Calculations on Li2CaLa3Co3Cu3 in C2 with HSE06 (remark: doubtful: the cell and its end members may not have kept one structure) yield a mixing energy relative to CaLaCoCu and LiLaCoCu in the Amm2 structure of -3.430 meV atom⁻¹.